Within DFT-r2SCAN, orthorhombic LaPt4Zn (space group Cmmm) is found to have a hyperbolic bandwidth of 0.00 eV.
Pd3Te8 (space group R-3) was studied in r²SCAN+rVV10, where its hyperbolic bandwidth equals 0.00 eV.
Ca2In3Sn3 (space group Pmmm) was studied in DFT-r2SCAN, where its hyperbolic bandwidth equals 0.00 eV.
Pd2CuSn (space group Pmma) was studied in DFT-r2SCAN, where its hyperbolic bandwidth equals 0.00 eV.
Within DFT-r2SCAN, LaRh2P2 (space group P4/nmm) is found to have a hyperbolic bandwidth of 0.00 eV.
orthorhombic Ta11Nb (space group Cmmm) was studied in DFT-r2SCAN, where its hyperbolic bandwidth equals 0.00 eV.
Within DFT-r2SCAN, Pd8Sn (space group I4/mmm) is found to have a hyperbolic bandwidth of 0.00 eV.
Within DFT-r2SCAN, rhombohedral PtAu3 (space group R-3m) is found to have a hyperbolic bandwidth of 0.00 eV.